Calculated properties

With PET-OMat-S (machine-learned potential), we obtain for Mn2RuSi [Pmmm] a polycrystalline shear modulus in the Voigt-Reuss-Hill approximation of 130.1 GPa, a Young's modulus E in the Hill approximation of 315.8 GPa, a νH of 0.213, a polycrystalline longitudinal elastic wave velocity vl of 6.602 km s⁻¹, a vt (polycrystal) of 3.985 km s⁻¹ and a θD from the mean sound velocity of 571.2 K. Calculations on ScCu2In3 [P6/mmm] with PET-OMat-S (machine-learned potential) yield a c44 of 28.28 GPa, a νH of 0.323, a polycrystalline longitudinal elastic wave velocity vl of 3.987 km s⁻¹, a vt (polycrystal) of 2.037 km s⁻¹ and a θD from the mean sound velocity of 248.8 K. Calculations on Si7C [I-42m] with HSE yield an average volume per atom of 17.0 Å^3/atom. With HSE, we obtain for TiIr7 [Fm-3m] (-2% biaxial strain in the (001) plane) a lowest zone-center optical phonon frequency (negative if imaginary) of 105.8 cm-1.